DFT results

| Crystal | Space group | Case | Functional | Result |
|---|---|---|---|---|
| ullmannite-type IrBiTe (001) | - | 13.0 Å film | r²SCAN+SOC | electron affinity 4.4 eV |
| ScCrS3 | R-3 | scandium-site calcium (Ca(Sc)), 1 in 6 | LDA | net spin moment of the cell 17 μB; largest spin moment on one atom 2.794 μB |
| ordered In0.75Al0.25Sb | Fmm2 | - | rMGGAC | calculated band gap 1.6 eV |
| FeSeS (010) | P21/c | 5.5 Å film | r²SCAN+rVV10 | surface energy 1.4 J/m² |